[r2SCAN+rVV10] FeFr2Se2 (Ibam, orthorhombic): valence band effective density of states N_v at 300 K = 5.2e+20 per cm³, spacing between the uppermost valence band and the next one of like spin = 0.00 eV, absolute energy difference between the majority- and minority-spin VBMs = 0.42 eV